Computed values

## NpTi$_{2}$O$_{6}$ (space group C2/m, #12)
r²SCAN+U results
average volume of neptunium atoms by Bader partitioning: 16.2 Å³
average volume of titanium atoms by Bader partitioning: 6.9 Å³
average volume of oxygen atoms by Bader partitioning: 13.7 Å³